First-principles data

- In6Cu3TlGeTe13(14-50) surface (R3): r2SCAN+rVV10 (remark: may be polar) surface energy 0.48 J m⁻²